The removal of one surface atom as SiF3(g) on initially unpassivated silicon (111), 2×2 adatom model with rest atoms, after adsorbing 19.5 fluorine atoms per nm² (lateral cell area of 1.53 nm²) was studied in r2SCAN+rVV10 (remark: not checked against measurements; a rebuilt layer, which a real surface needn't reach; an upper bound), where its removal energy (at the easiest site found, with any ligands taken from the surface) equals 3.16 eV.